Relaxed structures from a DFT study of a regular Si-O bond near the interface of orthorhombic Hf0.5Zr0.5O2(100) on amorphous SiO2

They can include metastable forms and reference structures, such as a clean host or a free molecule. Learned potentials proposed many of the starting structures, and made any amorphous part.

A reaction's end (ClHHf25O174Si37Zr25), relaxed in r2SCAN:
263
Lattice="11.3069 0 0 0.0483 11.343 0 0 0 25.8547" pbc="T T T"
O 9.677 8.019 0.021
O 11.187 10.296 0.025
O 6.734 1.081 0.145
O 2.869 6.028 0.184
O 4.935 7.664 0.224
O 7.254 8.849 0.249
O 9.306 1.894 0.27
O 0.324 6.793 0.344
O 4.874 4.127 0.403
O 2.444 10.938 0.373
Zr 2.429 1.861 0.947
Zr 9.112 4.135 0.941
Hf 1.087 4.981 0.934
Hf 3.552 9.317 1.062
Zr 11.297 8.635 1.188
Zr 4.649 5.854 1.296
Zr 6.838 10.709 1.263
Hf 10.468 0.632 1.43
Hf 5.917 2.79 1.355
Hf 8.231 7.42 1.409
O 8.803 10.75 1.732
O 4.26 1.603 1.771
O 10.918 3.692 1.817
O 6.598 6.212 1.858
O 1.86 8.46 1.887
O 7.698 3.334 2.425
O 2.034 3.434 2.433
O 5.33 10.101 2.403
O 0.946 1.107 2.458
O 8.902 5.625 2.582
O 9.924 7.942 2.566
O 6.494 1.038 2.737
O 3.234 5.604 2.683
O 4.164 7.938 2.658
O 11.044 10.257 2.683
O 0.715 6.124 2.942
O 5.301 4.032 3.006
O 7.492 8.69 2.969
O 3.019 10.736 3.023
O 9.792 1.632 3.107
Zr 4.609 0.524 3.616
Zr 0.273 2.87 3.614
Zr 2.428 7.342 3.621
Zr 7.068 5.13 3.651
Zr 9.279 9.714 3.723
Hf 7.957 1.83 4.017
Hf 3.439 4.093 4.024
Hf 10.317 6.315 4.012
Hf 5.654 8.607 3.96
Hf 1.266 10.901 3.98
O 3.498 1.998 4.45
O 10.337 4.251 4.511
O 5.829 6.546 4.465
O 1.248 8.81 4.498
O 8.097 11.116 4.521
O 0.515 1.3 5.031
O 5.072 10.354 5.032
O 7.305 3.572 5.063
O 2.76 5.829 5.134
O 9.579 8.109 5.06
O 1.687 3.571 5.232
O 8.48 5.845 5.22
O 6.188 1.312 5.331
O 3.95 8.098 5.262
O 10.722 10.401 5.272
O 4.695 4.265 5.717
O 0.191 6.535 5.72
O 6.969 8.825 5.675
O 2.481 11.095 5.717
O 9.174 2.028 5.759
Zr 2.318 1.816 6.288
Zr 9.119 4.098 6.299
Zr 4.585 6.363 6.285
Zr 0.085 8.647 6.273
Zr 6.864 10.906 6.289
Hf 10.377 0.649 6.612
Hf 8.134 7.443 6.59
Hf 3.662 9.695 6.614
Hf 5.873 2.893 6.664
Hf 1.377 5.15 6.661
O 6.445 6.242 7.106
O 1.939 8.571 7.129
O 4.151 1.751 7.184
O 10.961 3.986 7.165
O 8.692 10.846 7.17
O 0.837 1.144 7.604
O 9.902 7.971 7.647
O 7.639 3.449 7.728
O 3.161 5.669 7.701
O 5.416 10.251 7.664
O 8.795 5.705 7.847
O 11.049 10.233 7.831
O 2.006 3.407 7.939
O 4.293 7.997 7.865
O 6.544 1.175 7.981
O 0.763 6.282 8.346
O 7.525 8.579 8.329
O 9.777 1.765 8.429
O 5.254 3.968 8.424
O 3.075 10.831 8.378
Zr 6.959 5.239 8.917
Zr 2.517 7.452 8.884
Zr 9.229 9.759 8.892
Zr 4.76 0.659 8.969
Zr 0.188 2.903 8.957
Hf 1.228 10.845 9.148
Hf 10.22 6.449 9.185
Hf 3.438 4.059 9.346
Hf 5.714 8.728 9.292
Hf 7.945 1.949 9.358
O 5.709 6.631 9.682
O 1.218 8.789 9.654
O 10.326 4.38 9.832
O 3.538 1.987 9.988
O 8.289 11.296 9.972
O 0.638 1.23 10.12
O 9.616 8.182 10.243
O 2.736 5.841 10.257
O 5.163 10.483 10.267
O 7.314 3.728 10.426
O 8.425 6.003 10.412
O 10.724 10.406 10.374
O 3.902 8.225 10.547
O 6.199 1.48 10.637
O 1.609 3.561 10.628
O 7.032 8.97 10.949
O 11.323 6.577 11.02
O 4.676 4.317 11.051
O 2.275 10.857 11.131
O 9.175 2.229 11.155
Zr 4.478 6.424 11.446
Zr 2.192 1.572 11.521
Zr 9.056 4.308 11.513
Zr 0.153 8.697 11.461
Hf 10.014 0.439 11.683
Zr 6.76 10.985 11.691
Hf 1.235 5.28 11.836
Hf 8.257 7.587 11.849
Hf 5.933 3.073 12.115
O 6.407 6.401 12.161
O 1.85 8.255 12.303
Hf 3.38 9.53 12.31
O 10.876 4.008 12.535
O 0.285 1.502 12.631
O 8.485 11.132 12.604
O 3.009 5.832 12.817
O 9.909 8.216 12.898
O 3.491 1.028 12.977
O 8.8 5.84 13.017
O 10.996 10.361 12.963
O 6.105 1.298 13.149
O 5.186 10.415 13.103
O 4.632 7.766 13.187
O 1.91 3.304 13.264
O 7.475 3.838 13.252
Si 0.297 2.892 13.433
O 7.305 8.321 13.538
O 4.558 3.461 13.576
Si 6.125 7.266 13.578
Si 4.812 0.532 13.794
O 0.795 5.888 13.761
Si 10.358 9.309 14.038
Si 7.837 5.184 14.175
O 2.731 9.894 14.175
Si 2.274 6.176 14.283
Si 3.18 3.523 14.364
O 6.504 6.052 14.628
O 0.335 8.745 14.827
O 11.101 2.706 14.907
O 2.898 4.924 15.139
O 2.56 7.465 15.182
Si 1.905 8.958 15.183
O 9.23 9.618 15.155
O 4.768 0.701 15.418
O 2.874 2.395 15.485
O 8.708 5.012 15.523
O 0.419 0.293 15.996
Si 11.103 1.76 16.221
Si 4.122 1.87 16.374
O 5.08 3.189 16.512
O 9.573 7.361 16.458
O 9.54 1.54 16.576
Si 9.254 8.947 16.65
O 1.834 9.549 16.707
H 3.113 5.182 16.755
Si 9.464 5.776 16.755
O 10.847 4.978 17.05
O 7.503 3.045 17.246
Si 0.599 10.491 17.166
O 0.557 2.608 17.368
O 10.499 9.685 17.406
O 7.831 9.139 17.454
Si 6.075 3.61 17.724
Si 8.686 2.133 17.811
O 3.697 1.44 17.879
Cl 3.232 5.406 18.04
O 6.232 5.177 18.106
Si 11.066 3.786 18.151
O 8.748 5.604 18.182
O 0.917 11.304 18.53
O 8.038 0.911 18.632
O 9.698 3.06 18.678
Si 7.094 8.91 18.915
O 5.593 2.797 19.037
Si 7.415 5.817 19.034
O 5.47 9.03 19.165
Si 4.281 1.902 19.342
O 7.358 7.387 19.343
O 0.541 4.293 19.44
O 1.146 6.897 19.741
O 7.771 9.974 19.93
Si 8.427 0.081 19.959
Si 0.305 10.964 19.989
O 10.055 11.277 20.034
O 4.75 0.582 20.128
O 0.523 9.391 20.154
O 3.312 2.694 20.389
Si 1.074 5.426 20.421
O 3.056 8.674 20.355
O 7.49 5.055 20.45
Si 1.515 8.224 20.595
Si 4.661 8.767 20.572
O 2.543 5.103 20.99
O 0.944 0.488 21.148
O 7.981 0.938 21.23
O 5.043 4.463 21.162
O 5.174 7.436 21.345
Si 3.554 3.946 21.425
Si 4.68 0.16 21.694
Si 6.548 4.637 21.693
O 0.117 5.528 21.729
O 5.003 9.925 21.655
O 1.109 7.934 22.143
O 3.25 0.449 22.329
O 7.113 3.251 22.273
Si 7.216 1.658 22.423
Si 1.685 0.691 22.552
O 5.759 0.982 22.571
O 6.481 5.779 22.846
Si 0.445 6.633 22.869
Si 5.445 7.029 22.892
O 3.423 3.676 23.029
O 1.408 2.172 23.146
O 4.068 6.689 23.657
O 10.394 6.832 23.712
O 6.151 8.235 23.74
O 1.235 10.956 23.669
O 8.098 1.423 23.768
O 1.594 6.195 23.905
Si 2.532 2.872 24.124
Si 2.814 6.955 24.68
O 3.317 1.743 24.958
O 2.641 8.486 25.17
Si 5.871 8.69 25.248
Si 7.929 1.921 25.27
Si 10.182 6.471 25.288
Si 1.141 11.127 25.256
O 1.888 3.605 25.479
O 10.68 4.815 25.514
O 7.438 3.423 25.636
O 5.201 10.118 25.631
O 0.596 1.252 25.783
O 8.637 5.921 25.825

A reaction's end (ClHHf25O174Si37Zr25), relaxed in r2SCAN:
263
Lattice="11.3069 0 0 0.0483 11.343 0 0 0 25.8547" pbc="T T T"
O 9.673 7.983 0.01
O 11.174 10.264 0.037
O 6.717 1.059 0.165
O 2.863 6 0.174
O 4.932 7.642 0.236
O 9.293 1.875 0.295
O 0.331 6.772 0.322
O 7.251 8.831 0.261
O 4.861 4.105 0.409
O 2.432 10.911 0.379
Zr 2.408 1.835 0.962
Zr 9.101 4.113 0.953
Hf 1.08 4.965 0.956
Hf 3.542 9.291 1.067
Zr 11.283 8.599 1.194
Zr 4.633 5.829 1.306
Zr 6.822 10.686 1.28
Hf 10.453 0.603 1.444
Hf 5.897 2.769 1.367
Hf 8.219 7.389 1.405
O 8.787 10.729 1.744
O 4.24 1.582 1.782
O 10.906 3.674 1.831
O 6.587 6.183 1.859
O 1.85 8.433 1.884
O 7.678 3.31 2.436
O 2.017 3.403 2.448
O 5.308 10.074 2.41
O 0.928 1.079 2.468
O 8.888 5.599 2.586
O 9.902 7.917 2.564
O 3.197 5.575 2.675
O 4.15 7.906 2.663
O 11.028 10.226 2.692
O 6.472 1.012 2.751
O 0.691 6.112 2.938
O 5.277 4.019 3.01
O 7.474 8.664 2.971
O 3 10.711 3.032
O 9.776 1.608 3.117
Zr 4.586 0.499 3.629
Zr 0.252 2.844 3.627
Zr 2.413 7.32 3.629
Zr 7.052 5.106 3.658
Zr 9.26 9.688 3.73
Hf 7.938 1.805 4.027
Hf 3.418 4.07 4.031
Hf 10.297 6.292 4.021
Hf 5.639 8.581 3.968
Hf 1.247 10.875 3.99
O 3.481 1.977 4.461
O 10.319 4.23 4.518
O 5.809 6.521 4.47
O 1.229 8.784 4.502
O 8.078 11.09 4.529
O 0.497 1.274 5.042
O 5.054 10.329 5.04
O 7.284 3.548 5.069
O 2.741 5.806 5.136
O 9.56 8.083 5.063
O 1.668 3.547 5.241
O 8.46 5.821 5.224
O 6.17 1.287 5.343
O 3.93 8.075 5.266
O 10.704 10.375 5.28
O 4.674 4.242 5.725
O 0.174 6.511 5.724
O 6.95 8.801 5.679
O 2.464 11.072 5.723
O 9.155 2.005 5.766
Zr 2.298 1.793 6.3
Zr 9.099 4.074 6.308
Zr 4.565 6.339 6.294
Zr 0.066 8.623 6.283
Zr 6.844 10.882 6.3
Hf 10.357 0.625 6.622
Hf 8.113 7.418 6.598
Hf 3.642 9.671 6.623
Hf 5.85 2.87 6.674
Hf 1.355 5.127 6.671
O 6.423 6.219 7.112
O 1.92 8.546 7.135
O 4.13 1.726 7.193
O 10.943 3.961 7.169
O 8.672 10.823 7.177
O 0.818 1.12 7.615
O 7.617 3.424 7.732
O 3.139 5.647 7.709
O 9.881 7.947 7.651
O 5.396 10.227 7.674
O 8.774 5.681 7.849
O 11.027 10.21 7.841
O 4.274 7.97 7.87
O 6.519 1.151 7.993
O 1.985 3.385 7.951
O 7.502 8.555 8.333
O 9.755 1.743 8.432
O 5.23 3.945 8.433
O 0.741 6.259 8.353
O 3.053 10.807 8.384
Zr 6.937 5.214 8.925
Zr 2.497 7.427 8.895
Zr 9.205 9.734 8.903
Zr 4.736 0.635 8.981
Zr 0.167 2.88 8.967
Hf 10.197 6.425 9.192
Hf 1.207 10.825 9.159
Hf 5.691 8.706 9.3
Hf 7.923 1.924 9.365
Hf 3.416 4.039 9.363
O 5.694 6.608 9.697
O 1.196 8.767 9.66
O 10.301 4.358 9.826
O 3.514 1.967 9.993
O 8.265 11.272 9.975
O 0.609 1.209 10.134
O 9.59 8.154 10.247
O 2.718 5.82 10.273
O 5.131 10.458 10.281
O 7.291 3.698 10.428
O 8.394 5.977 10.41
O 10.701 10.38 10.382
O 3.876 8.199 10.542
O 1.591 3.543 10.645
O 6.175 1.454 10.653
O 11.301 6.549 11.028
O 7.009 8.957 10.95
O 4.654 4.292 11.07
O 2.26 10.843 11.13
O 9.165 2.207 11.151
Zr 2.173 1.555 11.533
Zr 9.038 4.283 11.507
Zr 4.471 6.403 11.468
Zr 0.124 8.666 11.464
Hf 10.005 0.423 11.688
Zr 6.74 10.964 11.703
Hf 1.226 5.269 11.858
Hf 8.21 7.561 11.86
Hf 5.905 3.046 12.135
O 6.379 6.412 12.202
O 1.825 8.233 12.299
Hf 3.368 9.5 12.288
O 10.865 3.997 12.528
O 0.273 1.489 12.644
O 8.47 11.121 12.607
O 2.996 5.817 12.85
O 9.871 8.202 12.898
O 3.475 1.023 12.983
O 8.789 5.813 13.001
O 10.978 10.343 12.97
O 5.154 10.398 13.106
O 6.087 1.273 13.171
O 7.473 3.8 13.236
O 4.599 7.763 13.158
O 1.892 3.299 13.294
Si 0.28 2.885 13.437
O 7.296 8.311 13.548
O 4.541 3.443 13.61
Si 6.087 7.287 13.66
Si 4.786 0.512 13.805
O 0.778 5.875 13.791
Si 10.317 9.296 14.032
Si 7.824 5.151 14.151
O 2.691 9.88 14.153
Si 2.257 6.128 14.326
Si 3.164 3.526 14.407
O 6.495 5.993 14.617
O 0.29 8.712 14.824
O 11.037 2.703 14.896
O 2.885 4.911 15.197
O 2.532 7.463 15.202
Si 1.851 8.964 15.156
O 9.206 9.624 15.161
O 4.741 0.673 15.431
O 2.848 2.368 15.5
O 8.714 4.982 15.489
H 4.13 7.788 15.848
O 0.371 0.3 15.989
Cl 5.314 8.329 16.024
Si 11.064 1.771 16.215
Si 4.087 1.833 16.39
O 9.521 7.361 16.463
O 9.512 1.568 16.619
O 5.045 3.152 16.558
Si 9.409 5.771 16.733
Si 9.237 8.954 16.655
O 1.807 9.56 16.68
O 10.806 5.016 17.073
Si 0.577 10.502 17.157
O 0.544 2.63 17.337
O 7.491 3.072 17.33
O 10.491 9.68 17.408
O 7.834 9.177 17.478
Si 6.031 3.575 17.77
O 3.66 1.394 17.897
Si 8.691 2.165 17.874
Si 11.08 3.811 18.138
O 8.617 5.571 18.112
O 6.079 5.151 18.17
O 0.909 11.32 18.514
O 8.064 0.934 18.699
O 9.727 3.095 18.719
Si 7.095 8.922 18.932
Si 7.326 5.809 19.016
O 5.561 2.731 19.066
O 5.484 9.084 19.225
O 7.309 7.38 19.314
Si 4.247 1.838 19.363
O 0.669 4.328 19.351
O 1.291 6.903 19.702
Si 8.46 0.063 19.997
O 7.818 9.951 19.953
Si 0.334 10.95 19.981
O 0.554 9.37 20.094
O 10.088 11.27 20.071
O 4.699 0.52 20.156
O 3.291 2.655 20.406
O 7.47 5.057 20.433
Si 1.167 5.435 20.383
O 3.09 8.739 20.428
Si 1.557 8.236 20.591
Si 4.698 8.8 20.637
O 2.634 5.095 20.937
O 1.004 0.44 21.144
O 5.082 4.354 21.217
O 8.004 0.884 21.286
Si 3.57 3.901 21.443
O 5.191 7.437 21.365
Si 4.689 0.161 21.741
Si 6.586 4.61 21.707
O 0.181 5.524 21.669
O 5.068 9.934 21.739
O 1.083 7.936 22.116
O 7.231 3.254 22.277
O 3.265 0.423 22.398
Si 7.246 1.659 22.445
Si 1.692 0.654 22.575
O 5.751 1.061 22.559
O 6.502 5.76 22.848
Si 0.454 6.616 22.842
Si 5.463 7.006 22.907
O 3.376 3.666 23.041
O 1.389 2.134 23.159
O 4.085 6.66 23.665
O 10.398 6.77 23.689
O 1.218 10.92 23.679
O 8.092 1.389 23.801
O 6.168 8.206 23.76
O 1.611 6.189 23.87
Si 2.503 2.848 24.142
Si 2.82 6.931 24.675
O 3.3 1.726 24.972
O 2.651 8.463 25.164
Si 7.916 1.897 25.298
Si 10.181 6.438 25.277
Si 5.869 8.668 25.262
Si 1.126 11.095 25.268
O 1.863 3.581 25.494
O 10.675 4.789 25.528
O 7.423 3.4 25.649
O 5.196 10.095 25.637
O 0.579 1.221 25.792
O 8.63 5.893 25.819

A reaction's end (ClHHf25O174Si37Zr25), relaxed in r2SCAN:
263
Lattice="11.3069 0 0 0.0483 11.343 0 0 0 25.8547" pbc="T T T"
O 9.676 8.021 0.015
O 11.183 10.298 0.023
O 6.729 1.078 0.151
O 2.868 6.025 0.213
O 4.929 7.658 0.218
O 7.252 8.845 0.24
O 9.305 1.891 0.261
O 4.88 4.13 0.395
O 0.313 6.79 0.352
O 2.444 10.937 0.36
Zr 2.43 1.864 0.939
Zr 9.108 4.133 0.934
Hf 1.08 4.978 0.933
Hf 3.552 9.319 1.06
Zr 11.301 8.638 1.185
Zr 4.658 5.85 1.305
Zr 6.842 10.703 1.261
Hf 10.471 0.638 1.427
Hf 5.918 2.793 1.351
Hf 8.235 7.426 1.407
O 8.807 10.758 1.728
O 4.26 1.608 1.761
O 10.915 3.689 1.813
O 6.606 6.221 1.856
O 1.861 8.466 1.888
O 7.702 3.338 2.417
O 2.038 3.445 2.424
O 5.33 10.108 2.397
O 0.953 1.114 2.451
O 8.911 5.631 2.578
O 9.928 7.95 2.563
O 6.495 1.044 2.738
O 3.252 5.615 2.699
O 4.169 7.948 2.651
O 11.049 10.264 2.679
O 0.725 6.125 2.939
O 5.308 4.042 2.996
O 7.497 8.709 2.955
O 3.023 10.742 3.015
O 9.798 1.637 3.103
Zr 4.611 0.531 3.611
Zr 0.282 2.878 3.609
Zr 7.078 5.139 3.648
Zr 2.438 7.352 3.623
Zr 9.288 9.725 3.72
Hf 7.962 1.839 4.014
Hf 3.448 4.103 4.028
Hf 10.329 6.325 4.008
Hf 5.661 8.618 3.954
Hf 1.271 10.91 3.976
O 3.507 2.008 4.445
O 10.352 4.261 4.505
O 5.841 6.56 4.454
O 1.252 8.823 4.492
O 8.107 11.127 4.518
O 0.526 1.313 5.029
O 5.083 10.367 5.027
O 7.316 3.583 5.055
O 2.769 5.843 5.137
O 9.59 8.123 5.056
O 1.699 3.582 5.234
O 8.497 5.856 5.213
O 3.958 8.112 5.246
O 6.203 1.323 5.334
O 10.73 10.417 5.272
O 4.71 4.279 5.705
O 0.2 6.549 5.717
O 6.983 8.84 5.665
O 2.491 11.111 5.707
O 9.186 2.043 5.753
Zr 2.327 1.829 6.288
Zr 9.136 4.111 6.292
Zr 4.606 6.379 6.279
Zr 0.093 8.664 6.273
Zr 6.884 10.92 6.286
Hf 10.392 0.671 6.613
Hf 8.156 7.458 6.585
Hf 3.674 9.712 6.602
Hf 5.884 2.911 6.663
Hf 1.388 5.167 6.657
O 6.476 6.248 7.081
O 1.953 8.586 7.111
O 4.16 1.77 7.18
O 10.973 4.002 7.161
O 8.708 10.877 7.173
O 0.853 1.163 7.609
O 9.924 7.986 7.65
O 7.657 3.464 7.715
O 3.174 5.689 7.689
O 5.428 10.279 7.661
O 8.825 5.723 7.849
O 4.32 8.012 7.83
O 11.061 10.258 7.834
O 2.007 3.433 7.949
O 6.552 1.201 7.988
O 0.778 6.292 8.348
O 7.553 8.617 8.301
O 9.793 1.796 8.427
O 5.266 3.999 8.405
O 3.085 10.848 8.368
Zr 6.999 5.239 8.898
Zr 2.53 7.477 8.866
Zr 9.25 9.781 8.894
Zr 4.765 0.689 8.972
Zr 0.194 2.943 8.969
Hf 10.252 6.455 9.204
Hf 1.241 10.885 9.152
Hf 3.437 4.1 9.339
Hf 5.739 8.776 9.251
Hf 7.965 1.967 9.359
O 5.77 6.673 9.619
O 1.224 8.813 9.636
O 10.321 4.393 9.834
O 3.537 2.027 9.968
O 8.309 11.324 9.969
O 0.642 1.279 10.129
O 2.767 5.883 10.239
O 9.662 8.197 10.242
O 5.161 10.503 10.273
O 7.346 3.74 10.41
O 8.452 6.024 10.417
O 10.745 10.435 10.386
O 3.925 8.258 10.454
O 6.205 1.495 10.634
O 1.633 3.642 10.693
O 7.073 9.007 10.906
O 4.719 4.349 11.006
O 0.04 6.564 11.082
O 2.286 10.906 11.103
O 9.204 2.256 11.174
Zr 4.553 6.461 11.325
Zr 2.2 1.648 11.518
Zr 9.078 4.33 11.528
Zr 0.189 8.71 11.457
Hf 10.054 0.469 11.703
Zr 6.791 11.01 11.688
Hf 8.291 7.622 11.831
Hf 1.299 5.363 12.024
Hf 5.913 3.085 12.105
O 6.453 6.464 12.112
O 1.91 8.234 12.233
Hf 3.423 9.564 12.207
O 10.892 4.078 12.615
O 8.514 11.157 12.603
O 0.318 1.56 12.65
O 3.187 5.787 12.761
O 3.541 1.125 12.92
O 9.944 8.228 12.897
O 8.79 5.878 13.035
O 11.017 10.383 12.984
O 4.649 7.84 13.052
O 5.185 10.459 13.066
O 6.141 1.32 13.159
O 7.439 3.885 13.198
O 1.918 3.407 13.315
H 3.24 6.527 13.396
Si 0.32 2.934 13.485
Si 6.123 7.343 13.508
O 7.308 8.393 13.499
O 4.582 3.506 13.59
Si 4.819 0.573 13.768
O 0.907 5.879 14.001
Si 10.399 9.305 14.047
O 2.735 10.008 14.045
Si 7.751 5.228 14.128
Si 3.214 3.636 14.398
O 6.432 6.125 14.565
O 0.408 8.741 14.789
O 11.115 2.679 14.95
O 2.722 7.578 14.983
Si 1.991 9.034 15.071
Si 1.919 6.176 15.216
O 9.279 9.546 15.192
O 3.021 4.983 15.251
O 4.746 0.717 15.393
O 2.868 2.437 15.454
O 8.52 4.979 15.512
O 0.327 0.249 16.023
Si 11.045 1.726 16.256
Si 4.085 1.874 16.352
O 5.05 3.184 16.547
O 9.55 7.245 16.456
O 9.471 1.56 16.601
O 1.93 9.619 16.602
Si 9.302 8.844 16.674
Si 9.307 5.669 16.75
O 10.56 4.684 17.006
Cl 1.359 6.453 17.132
Si 0.638 10.427 17.149
O 7.478 3.077 17.34
O 10.591 9.533 17.41
O 0.497 2.507 17.458
O 7.892 9.066 17.507
O 3.647 1.413 17.849
Si 6.019 3.589 17.774
Si 8.619 2.091 17.867
Si 10.953 3.671 18.211
O 6.073 5.159 18.197
O 8.604 5.571 18.185
O 0.977 11.186 18.539
O 7.939 0.845 18.628
O 9.637 2.925 18.826
Si 7.097 8.875 18.947
O 5.54 2.732 19.057
Si 7.307 5.791 19.08
O 5.466 9.021 19.177
Si 4.226 1.831 19.325
O 0.472 4.339 19.396
O 7.3 7.355 19.411
O 1.119 6.9 19.809
O 10.046 11.269 19.921
Si 8.411 0.047 19.953
O 7.772 9.931 19.973
Si 0.294 10.936 19.983
O 4.681 0.505 20.104
O 0.48 9.376 20.272
O 3.265 2.638 20.37
Si 1.054 5.407 20.427
O 3.038 8.673 20.358
O 7.451 5.013 20.479
Si 4.646 8.749 20.579
Si 1.507 8.221 20.659
O 2.557 5.059 20.868
O 0.896 0.499 21.138
O 8.013 0.912 21.238
O 5.027 4.385 21.17
O 5.142 7.408 21.349
Si 3.524 3.899 21.393
Si 4.646 0.129 21.684
Si 6.518 4.588 21.724
O 4.98 9.896 21.678
O 0.155 5.469 21.772
O 1.151 7.891 22.206
O 3.219 0.438 22.318
O 7.113 3.216 22.302
Si 7.215 1.62 22.42
Si 1.651 0.682 22.541
O 5.745 0.962 22.522
O 6.436 5.741 22.862
Si 0.46 6.59 22.905
Si 5.42 7.007 22.899
O 3.353 3.68 22.997
O 1.368 2.158 23.143
O 4.043 6.678 23.664
O 10.393 6.815 23.712
O 6.141 8.211 23.736
O 1.214 10.944 23.66
O 8.077 1.374 23.775
O 1.589 6.145 23.955
Si 2.495 2.866 24.113
Si 2.806 6.941 24.704
O 3.302 1.745 24.937
O 2.624 8.476 25.176
Si 5.868 8.681 25.242
Si 1.137 11.125 25.25
Si 7.925 1.908 25.268
Si 10.175 6.469 25.291
O 1.874 3.602 25.473
O 10.673 4.813 25.512
O 7.439 3.415 25.622
O 5.198 10.11 25.621
O 0.596 1.252 25.776
O 8.631 5.923 25.823
